Computed values

* one N2 molecule on free-standing monolayer h-BN with a ten-atom hole (two fused rings) whose 8 rim atoms each carry one H, the relaxed defect's two sides differ, and one is called the upper: HSE06-D3(BJ) on r2SCAN+rVV10 geometries (remark: r2SCAN+rVV10 missed its lab check on the few such cases measured) adsorption energy (in its physisorption well on the upper side, negative if bound) -0.113 eV, adsorption energy (in its physisorption well on the way out below, negative if bound) -0.109 eV
* AlMe2Cl adsorbed on bare Si(111), with adatoms and rest atoms (2×2), coverage 0.65 per nm², intact: rev-vdW-DF2//r2SCAN+rVV10 (remark: the same calculation in r2SCAN+rVV10 missed its lab check; partly dissociated, with a bond stretched by over 18%; at best metastable, as a reacted form is lower in r2SCAN+rVV10) adsorption energy referenced to half a gas-phase [AlMe2Cl]2 molecule -0.77 eV
* oxygen atom adsorbed on the (100) surface of palladium, 1.6 O atoms/nm², most stable site: BEEF-vdW on rescaled rev-vdW-DF2 geometries (remark: the same calculation in rev-vdW-DF2 missed its lab check on pure metals) adsorption energy of O relative to H2O(g) − H2(g) (negative = exothermic) 1.27 eV
* nitrogen atom adsorbed on the (100) surface of rhodium, 1.7 N atoms/nm², most stable site: BEEF-vdW on rescaled rev-vdW-DF2 geometries (remark: the same calculation in rev-vdW-DF2 missed its lab check on pure metals) binding energy of N to the surface with respect to gaseous NH3 minus 3/2 H2 (negative when exothermic) 0.58 eV
* AlMe3 adsorbed on amorphous SiO2 with 4.1 Si-CH3 per nm², coverage 0.69 per nm², intact: r2SCAN+rVV10 (remark: not checked against measurements; one small patch, and a learned potential made the glass; at best metastable, as a reacted form is lower in r2SCAN+rVV10) adsorption energy with respect to half a free trimethylaluminum dimer -0.25 eV
* AlCl3 adsorbed on GaN(0001) with 3/4 ML F (three F per four top Ga atoms), coverage 0.95 per nm², intact: HSE06-D3//r2SCAN+rVV10 (remark: not checked against measurements; partly dissociated, with a bond stretched by over 18%; the slab has an unscreened polarization field; at best metastable, as a reacted form is lower in r2SCAN+rVV10; a bond of the surface opens) adsorption energy per half Al2Cl6 molecule consumed, free Al2Cl6 as reference -2.98 eV
* clean GaAs(111)A-(2×2) surface, reaction GaCH3(g) → GaCH3* (adsorption of a growth species), 1.66 nm² cell: r2SCAN+rVV10 (remark: not checked against measurements) ΔE_ads (negative when energetically favorable) -0.94 eV
* AlMe2Cl adsorbed on hydroxylated α-Al2O3(0001), with 5.1 terminal OH and 5.1 bridging OH per nm², coverage 0.73 per nm², intact: HSE06-D3//r2SCAN+rVV10 (remark: not checked against measurements) adsorption energy referenced to half a gas-phase [AlMe2Cl]2 molecule -1.23 eV
* AlMe2Cl adsorbed on fluorinated bixbyite Y2O3(111), with 3.1 bridging F per nm², coverage 0.52 per nm², intact: HSE06-D3//r2SCAN+rVV10 (remark: not checked against measurements) adsorption energy referenced to half a gas-phase [AlMe2Cl]2 molecule -2.49 eV
* atomic Cl on the Cu(110) surface, 1.8 Cl atoms/nm², most stable site: r2SCAN+rVV10 on rescaled rev-vdW-DF2 geometries (remark: the same calculation in rev-vdW-DF2 missed its lab check on pure metals) adsorption energy (Cl taken from gaseous HCl minus ½ H2, negative if exothermic) -1.52 eV
* H-passivated AlN(0001) (2×2) surface with N adatoms, reaction AlCH3(g) → AlCH3* (adsorption of a growth species), 1.00 nm² cell: RPBE//r2SCAN+rVV10 (remark: not checked against measurements; a bond of the slab itself opens) ΔE_ads (negative when energetically favorable) -1.85 eV
* AlMe2Cl adsorbed on Si0.5Ge0.5(100), with OH on each dimer's Si and H on its Ge, on alternate sides of the row, coverage 0.82 per nm², intact: rev-vdW-DF2//r2SCAN+rVV10 (remark: not checked against measurements; one random arrangement of the alloy) adsorption energy referenced to half a gas-phase [AlMe2Cl]2 molecule -0.79 eV
* one N2 molecule on free-standing monolayer 1H-MoS2 with one Mo vacancy: r2SCAN+rVV10 (remark: r2SCAN+rVV10 missed its lab check on the few such cases measured) adsorption energy E_ads in the physisorbed state (negative when bound) -0.096 eV
* adsorbed AlCl3 on clean GaSb(110), coverage 0.63 per nm², intact: HSE06-D3//r2SCAN+rVV10 (remark: the same calculation in r2SCAN+rVV10 missed its lab check) adsorption energy per half Al2Cl6 molecule consumed, free Al2Cl6 as reference -1.39 eV
* AlMe2Cl adsorbed on Ru(0001), with a full layer of H in fcc hollows, coverage 0.99 per nm², intact: vdW-DF2 (remark: not checked against measurements) adsorption energy referenced to half a gas-phase [AlMe2Cl]2 molecule 0.06 eV